Calculated properties

When an O atom (bonded to 1 Ga and 2 Zn; 3.16 Å from the defect) at interstitial H (charge +1; as a hydroxyl; nearest metals Ga at 2.4 Å, Zn at 2.6 Å, Ga at 2.6 Å, Ga at 3.1 Å and Zn at 3.1 Å) in amorphous InGaZnO4 (a-InGaZnO4) is calculated with r2SCAN (remark: not checked against measurements; a learned potential made the glass; without the cell's charged background, about 0.2 eV higher per unit of positive charge; with the core hole its sign may differ), the O 1s BE shift (initial state only) vs. mean O BE of the defect-free film is -0.32 eV and the initial-state contribution to the O 1s binding energy shift, referenced to the same atom with no defect present is 0.06 eV.